Computed values

Ni<sub>4</sub>CoFeTa<sub>2</sub> (space group Cmmm, no. 65) by vdW-DF-cx (remark: doubtful: it includes the strain energy of another functional's geometry) → enthalpy of formation -0.28 eV per atom
Fe<sub>2</sub>As<sub>2</sub>O<sub>7</sub> (space group C2/m, no. 12) by vdW-DF-cx → enthalpy of formation -1.14 eV per atom
Pb<sub>2</sub>TeBrCl (space group C2/m, no. 12) by rVV10 → enthalpy of formation -0.89 eV per atom
RuCoGaGe (space group F-43m) by HSE (remark: doubtful: it includes the strain energy of another functional's geometry) → enthalpy of formation -0.18 eV per atom
Hf2RuRh (space group P4/mmm) by GGA-PBEsol → enthalpy of formation -0.79 eV per atom
Cu<sub>3</sub>Te<sub>2</sub> (space group P-3m1, no. 164) by PET-OMAD-S (machine-learned potential) → enthalpy of formation 0.08 eV per atom
TiMo2Ru3 (space group P4/mmm) by HSE (remark: doubtful: it includes the strain energy of another functional's geometry) → enthalpy of formation -0.19 eV per atom
Sn<sub>2</sub>FeMn (space group Fm-3m, no. 225) by r²SCAN → enthalpy of formation 0.36 eV per atom
BaCu2Sb2 (space group P4/nmm) by PET-OMat-S (machine-learned potential) → enthalpy of formation -0.46 eV per atom
BiIn<sub>4</sub>Sb<sub>2</sub>Se (space group I-42m, no. 121) by SevenNet-0 (machine-learned potential) → enthalpy of formation -0.17 eV per atom
YCaB<sub>4</sub> (space group P6/mmm, no. 191) by BEEF-vdW → enthalpy of formation -0.36 eV per atom
AlCuScLi (space group F-43m, no. 216) by GGA-PBEsol → enthalpy of formation -0.38 eV per atom
CdAlBiS (space group R3m) by GGA-PBEsol → enthalpy of formation -0.30 eV per atom
BaSr3Ag4Se6 (space group Cm) by LDA (remark: doubtful: it includes the strain energy of another functional's geometry) → enthalpy of formation -1.18 eV per atom
Mg2LaScMn4Al2 (space group C222) by LDA (remark: doubtful: it includes the strain energy of another functional's geometry) → enthalpy of formation 0.25 eV per atom
Nb4InC2Te (space group P-6m2) by r²SCAN → enthalpy of formation -0.49 eV per atom
BaCd2AuZn (space group I4mm) by HSE (remark: doubtful: it includes the strain energy of another functional's geometry) → enthalpy of formation -0.38 eV per atom
Ag2HgPbS2TeSe (space group P1) by HSE → enthalpy of formation -0.19 eV per atom
Zn<sub>2</sub>KRbP<sub>2</sub> (space group P-3m1, no. 164) by GGA-PBEsol → enthalpy of formation -0.43 eV per atom
RhYGe<sub>3</sub> (space group I4mm, no. 107) by MS2 → enthalpy of formation -0.71 eV per atom
Sc4CS3 (space group I4/mmm) by WC (remark: doubtful: it includes the strain energy of another functional's geometry) → enthalpy of formation -1.82 eV per atom
WB4 (space group P63/mmc) by LDA → enthalpy of formation -0.27 eV per atom
TiTa3Si2 (space group Fmm2) by r²SCAN → enthalpy of formation -0.65 eV per atom
NaKAsH (space group P3m1, no. 156) by r2SCAN+D3(BJ)-ATM → enthalpy of formation -0.45 eV per atom
Sn<sub>3</sub>Mg<sub>2</sub>O<sub>8</sub> (space group C2/m, no. 12) by GGA-PBEsol → enthalpy of formation -1.99 eV per atom
TiWPtAl3 (space group Amm2) by GGA-PBEsol → enthalpy of formation -0.48 eV per atom
Nb<sub>2</sub>Se<sub>3</sub>Te (space group P-6m2, no. 187) by SCAN+rVV10 → enthalpy of formation -0.80 eV per atom
hafnium tetrabromide (space group P2/c, no. 13) by rVV10 → enthalpy of formation -1.68 eV per atom; vs experiment: HfBr4 (Pa-3): formation enthalpy -767.3 kJ/mol (298.15 K)
Y<sub>2</sub>CaS<sub>3</sub>O (space group Cm, no. 8) by SevenNet-0 (machine-learned potential) → enthalpy of formation -2.40 eV per atom
LaCuOSe (space group P4/nmm) by GGA-PBEsol → enthalpy of formation -2.07 eV per atom
Ru<sub>2</sub>CaSrP<sub>2</sub> (space group Imma, no. 74) by r2SCAN+SOC (remark: doubtful: it includes the strain energy of another functional's geometry) → enthalpy of formation -0.94 eV per atom
La<sub>2</sub>AsTe (space group P4/mmm, no. 123) by SevenNet-0 (machine-learned potential) → enthalpy of formation -1.59 eV per atom